Simulation summary

[r2SCAN] TaV2Co5 (100) surface in I4/mmm, slab thickness = 7.2 Å: density of states N(E) averaged over approximately EF ± 0.2 eV = 1.304 states/eV per atom
[BEEF-vdW] Bi3Te2Se2 in C2/m: computed band gap = 0.00 eV
[AM05] TiNi2Si3 (101) surface in I4/mmm, slab thickness = 11.0 Å (remark: doubtful: it includes the strain energy of another functional's geometry): surface energy = 2.16 J m-2
[PBEsol] SrTcO3, slab model of the (110) surface, ≈10-Å-thick layer with the outermost O substituted by Se, indices in the ordered crystal's lattice basis: IP = 4.39 eV
[rMGGAC] HfNH in F-43m: computed maximum gap around the Fermi energy = 2.559 eV, computed energy gap between occupied and unoccupied states = 2.559 eV
[r2SCAN] ScUCo3Ge in P63mc: mean atomic volume = 14.1 Å³ per atom
[PBEsol] Ba3Ni2RuIr3As6 in F222: computed band gap = 0.00 eV
[rev-vdW-DF2] Zr3AlC2 MAX phase in P63/mmc, silicon replacing carbon (Si_{C}), site fraction 1/16: density of states N(E) averaged over approximately EF ± 0.4 eV = 0.320 states/eV per atom